Simulation summary

gas-phase protolysis Ni(CH2CHCH2)Cp + CH3CH(CH3)OH → Ni(CH3CH(CH3)O)Cp + CH3CHCH2 by ωB97X-D3(BJ) (remark: spin-contaminated) → activation entropy at 298 K and 1 bar relative to the separated reactants on the singlet surface -184.8 J/(mol K), ΔE_ZPE (singlet TS minus separated reactants) -9.0 kJ/mol
O_i near the a-La2O3/a-SiO2 interface, 4.8 Å past interface 2 into the amorphous SiO2, for q = 0 bound to 1 O + 1 Si, for q = -2 bound to 2 Si by HSE06 hybrid DFT (remark: one site in one model; one charge is only metastable; includes a wider rearrangement of the stack; the defect moves or rebonds away from this site; not converged with the cell's size; its depth differs with its charge; this method missed its lab check; includes rebonding) → vertical charge transition level above the VBM of amorphous La2O3 (charge -1 → -2) 4.74 eV, E(q = -2, geometry of q = -1) − E(q = -2, relaxed geometry) 5.18 eV, configuration-coordinate difference ΔQ between the -1 and -2 charge states 26.4 amu^½ Å
O vacancy with added Cl near the interface of Al2O3 on cation-terminated In0.5Ga0.5As(001), depth 0.1 Å in In0.5Ga0.5As from interface 1, upper cation-terminated In0.5Ga0.5As(001)/Al2O3 interface by TASK (remark: one site in one model; includes a wider rearrangement of the stack; its depth differs with its charge; the same calculation in HSE06 missed its lab check) → ε(+1/-1) − E_VBM, In0.5Ga0.5As 0.27 eV
2-atom Pd cluster on the bare NiAl(110) surface, putative global minimum, unreacted with the surface by RPBE (remark: the same calculation in r2SCAN+rVV10 missed its lab check) → average adatom–adatom binding energy per atom of the cluster, isolated-adatom reference (positive = attractive) 0.05 eV, detachment energy of one atom to an isolated adatom 0.10 eV, cluster binding energy per atom with respect to atoms in vacuum (> 0 if bound) 3.24 eV
the gas-phase dissociative ionization e⁻ + MnCp(CO)(PF3) → MnCp(CO)⁺ + PF3 + 2 e⁻ by r2SCAN-D4//ωB97X-D3(BJ) (remark: not checked against measurements; a ground state's spin is unsure) → 0 K thermochemical limit for the reaction 7.83 eV
clean W(110) surface, band of the C-O stretch of O bonded to C and two W (one mode per cell) at the reacting site after the step Ru(dmbd)(CO)3 → Ru(dmbd)(CO)2* + CO* (dmbd = 2,3-dimethylbutadiene), 1.1 nm² supercell by DFT (PBEsol) (remark: not checked against measurements; the product may have lower forms) → IIR per cell (E ⊥ surface) 3.4 km/mol
the intermediate in the aqueous oxidation of the Ge-Ge bond of Ge(OGeH3)3-GeH3 (a cluster model of germanium under its native oxide) by H2O2, 3 further explicit waters, etchant at 1 mol/L, multistep oxidation; at this point: adduct by ωB97M-V/SMD//B3LYP-D4 → Wiberg index of the scissile Ge–Ge bond to the leaving group 0.88, intrinsic atomic orbital (IAO) charge on the Ge center 1.30 e, IAO charge on the leaving Ge 0.24 e
bare (101) surface of anatase TiO2, ordered monolayer of the carboxylic acid C13H23F3O2 (R-COOH → RCOO* + H*, R = 12,12,12-trifluorododecyl, H* on a surface anion) by r2SCAN+rVV10 on rev-vdW-DF2 geometries (remark: not checked against measurements; a small difference, which magnifies errors; at one density or more, protons moved, so the layer isn't quite the equation's product) → reaction energy ΔEr per molecule inserted into the monolayer (from 3.45 to 3.88 molecules/nm², negative if downhill) -2.5 eV
hydroxylated HfO2(-111) of the monoclinic phase, with 2.3 terminal and 2.3 bridging OH groups per nm², reaction O-H* + SiH3Cl → O-SiH3* + HCl (first ligand exchange), 1.31 nm² surface cell by RPBE//r2SCAN+rVV10 (remark: not checked against measurements; other bonds change too) → reaction energy from separated reactants to separated products 0.25 eV, pre-desorption reaction energy E_rxn (vs. separated reactants) 0.21 eV, ΔE for desorption of the volatile product 0.03 eV
O2 on hydroxyl-covered α-Al2O3 (0001) with μ1-OH and bridging OH densities of 5.1 and 5.1 nm⁻², respectively, molecular adsorption, coverage 0.73 nm⁻² by RPBE-D3//r2SCAN+rVV10 (remark: not checked against measurements) → adsorption energy (negative if bound) -0.07 eV
gaseous FeCp(SiH3)(CO), name: carbonyl(cyclopentadienyl)(silyl)iron by binary-encounter-Bethe (BEB) theory on G0W0 levels//ωB97X-D3(BJ) (remark: not checked against measurements) → peak electron-impact total ionization cross section (TICS) 22.8 Å², electron kinetic energy at the ionisation cross-section peak (E_peak) 80 eV
amorphous phase of In-Ga-Zn-O with 1:1:2 cation stoichiometry, O atom (neighbours Ga at 1.89 Å (which has 4 O), Zn at 1.93 Å (3 O), Zn at 2.02 Å (4 O), In at 2.59 Å (6 O); 3.14 Å from the defect) at an O vacancy holding one H (charge 0; as H on metal; the missing O was bonded to 3 In and 1 Zn; nearest metals Zn at 1.9 Å, In at 2.0 Å, In at 2.3 Å, In at 2.6 Å and Zn at 3.7 Å) by HSE06 on r2SCAN geometries (remark: not checked against measurements; a learned potential made the glass; it may ionize in a larger cell; this form is never the stable one in HSE06) → contact hyperfine parameter for O-17 -107 MHz, ¹⁷O hyperfine tensor eigenvalue closest to zero -98.0 MHz, principal ¹⁷O hyperfine coupling constant of intermediate magnitude -98.0 MHz, principal ¹⁷O hyperfine coupling constant of largest magnitude -125 MHz
amorphous In-Ga oxide (In:Ga = 1:2), Ga atom (bonded to 4 O at 1.81 to 1.86 Å), defect-free, quenched sample 7 by LAK on r2SCAN geometries (remark: such values missed their lab check; a learned potential made the glass; the sign means little, as η is near 1) → ⁷¹Ga quadrupole coupling constant (C_Q) 11.5 MHz
substrate-free 1L 2H-MoS2 containing an intralayer W interstitial by HSE06 hybrid DFT (remark: the same atoms are lower as another defect; not checked against measurements) → E^f[D^0] with bcc W as the W reservoir 5.00 eV
a-InZnO (In:Zn = 2:1), O atom (bonded to 3 In; 2.98 Å from the defect) at interstitial H (charge -1; as H on metal; nearest metals Zn at 1.7 Å, In at 2.0 Å, Zn at 2.5 Å, In at 3.1 Å and In at 3.3 Å) by r2SCAN meta-GGA (remark: such values missed their lab check; a learned potential made the glass; usually not the lowest form at this charge; includes a lasting rearrangement of the glass) → oxygen-17 quadrupolar coupling C_Q 3.59 MHz, EFG tensor asymmetry 0.34
clean diamond(100) in the symmetric-dimer (2×1) structure, C atom (in C2H5S; bonded to 3 H and C) of reacted EtSH (split into C2H5S (on C) and H (on C)), surface coverage 0.99 nm⁻² by r2SCAN ΔSCF on r2SCAN+rVV10 geometries (remark: its lab check passed, but had no case like this; other products may be lower) → C 1s binding energy (referenced to the vacuum level of the adsorbate-free surface, calibrated to one measured line) 290.34 eV, C 1s CLS relative to the substrate component -0.61 eV, initial-state part of BE(C 1s) − BE(substrate C 1s) -1.94 eV, final-state contribution to the C 1s core-level shift relative to the substrate peak 1.33 eV